We ran r2SCAN+U+rVV10 on Tl2MoBr6 (I4/m) and found that its VB1–VB2 splitting in the spin channel of the VBM is 0.00 eV.

We ran r2SCAN + spin-orbit coupling on CaGeSeO6 (P312) and found that its energy separation of the spin-split valence bands is 6 meV and its conduction band spin-splitting energy is 0.00 meV.

When Na2MnPuS4 (P2/m) is calculated with r²SCAN, the VB1–VB2 splitting in the spin channel of the VBM is 0.26 eV.

When Sc3Cu2Zn4 (C2/m) is calculated with r²SCAN, the ε_2 at 0.5 eV excluding the intraband (Drude) term is 98, the ε_2 at 0.75 eV excluding the intraband (Drude) term is 61, the ε_2 at 1 eV excluding the intraband (Drude) term is 33, the ε_2 at 1.25 eV excluding the intraband (Drude) term is 23, the ε_2 at 1.5 eV excluding the intraband (Drude) term is 19 and the ε_2 at 2 eV excluding the intraband (Drude) term is 11.

When MgMnPt4Ga2 (C2/m) is calculated with r²SCAN (remark: elastically unstable), the ρ is 13.9 g/cc.

We ran r²SCAN on HoAsSe (Pnma) (remark: metallic, and in good metals electrons carry most of the heat) and found that its Pugh's ductility index (B/G) is 1.50, its longitudinal speed of sound is 4.40 km s⁻¹, its transverse acoustic velocity is 2.62 km s⁻¹, its Debye velocity is 2.90 km s⁻¹, its Debye temperature T_D is 308 K and its κ_min is 0.68 W/(m K).

When K3Hg(NO2)4(NO3) (Pnma) is calculated with r²SCAN, the number of 2p electrons per oxygen atom in filled states is 4.5 and the normalized first moment of the occupied O 2p projected density of states about the VBM is -3.98 eV.

When RhGa (P213) is calculated with r²SCAN, the reflectance dip wavelength is 460 nm and the reflectivity at the dip is 38 %.

When CoGaSn (C2/m) is calculated with r²SCAN, the elastic stiffness C44 is 73.9 GPa, the elastic stiffness C55 is 63.8 GPa, the elastic stiffness C66 is 70.6 GPa, the elastic stiffness C15 is -5.0 GPa, the elastic stiffness C25 is 7.3 GPa and the elastic stiffness C35 is 7.3 GPa.

When GdSF (P4/nmm) is calculated with r²SCAN, the modulus of the sulfur nuclear quadrupole coupling e²Qq/h is 4.52 MHz, the highest pure quadrupole resonance frequency of sulfur is 2.26 MHz, the principal EFG component V_zz at the F site is 1.53 ×10²¹ V/m² and the asymmetry parameter η of the F EFG tensor is 0.00.

We ran HSE06 on In2GeIBrCl2 (I4mm) and found that its computed band gap is 1.9 eV.

When GdBi3O4Cl4 (Pmm2) is calculated with r2SCAN+rVV10, the number of 6p electrons per bismuth atom in filled states is 1.3, the normalized first moment of the occupied Bi 6p projected density of states about the VBM is -3.32 eV, the number of 2p electrons per oxygen atom in filled states is 4.9, the normalized first moment of the occupied O 2p projected density of states about the VBM is -2.37 eV, the number of 3p electrons per chlorine atom in filled states is 5.5 and the normalized first moment of the occupied Cl 3p projected density of states about the VBM is -1.69 eV.

We ran r2SCAN+rVV10 on FrCmPo2 (R-3m) and found that its Cm 6d orbital occupancy per atom is 1.8, its occupied Cm 6d band center relative to the VBM is -2.38 eV, its Cm 5f orbital occupancy per atom is 7.1, its occupied Cm 5f band center relative to the VBM is -3.42 eV, its number of 6p electrons per polonium atom in filled states is 4.7 and its normalized first moment of the occupied Po 6p projected density of states about the VBM is -1.54 eV.

When MgNiSiO4 (Pnma) is calculated with HSE06, the computed band gap is 5.6 eV.

When InHF (C2/m) is calculated with r2SCAN+rVV10, the reflectance at 450 nm is 38 %, the reflectance at 550 nm is 34 %, the reflectance at 633 nm is 33 % and the reflectance at 650 nm is 33 %.

We ran r²SCAN on FrLaNb2O7 (P4/mmm) and found that its mean Bader effective charge Q_B of Fr is 0.91 e, its mean Bader effective charge Q_B of La is 2.20 e, its mean Bader effective charge Q_B of Nb is 2.84 e and its mean Bader effective charge Q_B of O is -1.26 e.

We ran r²SCAN on ZrWB2 (Amm2) and found that its ω_p is 3.30 eV, its rms band velocity at the Fermi level is 5.15 ×10⁵ m/s, its ρ·λ is 24.8 ×10⁻¹⁶ Ω m², its minimum unscreened plasma frequency is 2.87 eV, its max. plasma freq. is 3.80 eV and its ρλ product along the best axis is 19.4 ×10⁻¹⁶ Ω m².

We ran r²SCAN on BaRh5P2 (Immm) and found that its elastic stiffness C11 is 221 GPa, its elastic stiffness C12 is 115 GPa, its elastic stiffness C13 is 108 GPa, its elastic stiffness C22 is 281 GPa, its elastic stiffness C23 is 101 GPa and its elastic stiffness C33 is 186 GPa.

When RbCuMoCl6 (C2) is calculated with r2SCAN+U+rVV10, the number of 3p electrons per chlorine atom in filled states is 5.5 and the normalized first moment of the occupied Cl 3p projected density of states about the VBM is -2.51 eV.

When ZrRh5Si (P4/mmm) is calculated with r²SCAN, the ε_2 at 3 eV excluding the intraband (Drude) term is 21 and the ε_2 at 5 eV excluding the intraband (Drude) term is 10.

We ran r²SCAN on YPd2Zn (Pmmn) and found that its principal EFG component V_zz at the Zn site is -4.32 ×10²¹ V/m², its asymmetry parameter η of the Zn EFG tensor is 0.18, its modulus of the zinc nuclear quadrupole coupling e²Qq/h is 12.8 MHz and its highest pure quadrupole resonance frequency of zinc is 3.80 MHz.

We ran r²SCAN on Rb2C2O4 (Pbam) and found that its mean Bader effective charge Q_B of Rb is 0.89 e, its mean Bader effective charge Q_B of C is 1.72 e and its mean Bader effective charge Q_B of O is -1.31 e.

We ran r²SCAN on V2IrSi2 (P4/mbm) and found that its mean Bader effective charge Q_B of V is 1.09 e, its mean Bader effective charge Q_B of Ir is -2.30 e and its mean Bader effective charge Q_B of Si is 0.06 e.

We ran r²SCAN on Fe2NiCuN (P4/mmm) and found that its DOS(E_F) is 0.63 per eV per atom.